First-principles data

O6Si2Sn [C2, no. 5], bismuth atom occupying a tin lattice site, 1 in every 4 substituted
functional: DFT-LDA
net spin magnetisation per cell: 1 μ_B
largest local magnetic moment (spin contribution): 0.180 μ_B

hexagonal La2O3 [P-3m1], P substituting for O (4-fold site), 1 in 18
functional: r2SCAN+D3(BJ)
net spin magnetisation per cell: 1 μ_B
largest local magnetic moment (spin contribution): 0.451 μ_B

Hf2S3Se [P3m1], neutral Se vacancy, 24-atom cell
functional: GGA-PBE
net spin magnetisation per cell: 0.000 μ_B
largest local magnetic moment (spin contribution): 0.000 μ_B

selenium dioxide [Pmc21, no. 26], phosphorus atom occupying an oxygen lattice site (site 1 of 3), 1 in every 16 substituted
functional: DFT-LDA
net spin magnetisation per cell: 1 μ_B
largest local magnetic moment (spin contribution): 0.235 μ_B

TlIn3N4 [P3m1], Cd substituting for In (site 2 of 3), 1 in 12
functional: GGA-PBEsol
remark: doubtful
net spin magnetisation per cell: 0.226 μ_B
largest local magnetic moment (spin contribution): 0.036 μ_B

BaCa2Cl2N2Sr [R3m, no. 160], tellurium atom occupying a chlorine lattice site (next to 3 Ca and 3 Sr), 1 in every 8 substituted
functional: GGA-PBE
net spin magnetisation per cell: 1 μ_B
largest local magnetic moment (spin contribution): 0.169 μ_B

GaIn3P4 [Amm2, no. 38], iron atom occupying a gallium lattice site, 1 in every 4 substituted
functional: GGA-PBE
remark: doubtful: the moment doesn't fit the electron count, so bands are partly filled on this k-mesh
net spin magnetisation per cell: 4.218 μ_B
largest local magnetic moment (spin contribution): 3.246 μ_B

TiSiC2 [P63mc], P substituting for C (next to 1 Si and 3 Ti), 1 in 16
functional: GGA-PBE
net spin magnetisation per cell: 0.985 μ_B
largest local magnetic moment (spin contribution): 0.151 μ_B